{"formula": "Al2Ru (110) surface", "sg": "I4/mmm", "xc": "DFT-r2SCAN", "surface energy per unit area [J m-2]": 1.93}
{"formula": "strontium orthogermanate", "sg": "I4/mmm", "xc": "DFT-r2SCAN", "K_0 [GPa]": 133}
{"formula": "Y8HfN8F2", "sg": "C2/m", "xc": "r2SCAN+rVV10", "K_0 [GPa]": 152}
{"formula": "Cd2Cu2GeS7Zn2", "sg": "Imm2", "case": "neutral cadmium vacancy (VCd)", "xc": "DFT-r2SCAN", "ΔM_tot per vacancy [μB]": 0.79}
{"formula": "Na3TaP2", "sg": "Ibam", "xc": "r2SCAN+rVV10", "K_0 [GPa]": 33}
{"formula": "Zn7Ga2", "sg": "P-31m", "xc": "DFT-r2SCAN", "crystallographic density D_x [g/cm3]": 7.31, "energy relative to competing phases [meV atom⁻¹]": 57, "cohesion energy [eV per atom]": 1.72, "D(E_F) [per eV per atom]": 0.26}
{"formula": "AlCo2Nd", "sg": "Pmma", "xc": "DFT-r2SCAN", "remark": "4f moments left out; the magnetic order is undecided", "largest local moment [μB]": 1.97, "volume magnetization μ_0M [T]": 0.58, "magnitude of the spin polarisation of the Fermi-level density of states [%]": 12, "energetic preference for ferromagnetism over the lowest-lying alternative ordering [meV per magnetic atom]": 2.4}
{"formula": "YScMg6", "sg": "Fm-3m", "xc": "DFT-r2SCAN", "net magnetic moment μ [μB/atom]": 0.05}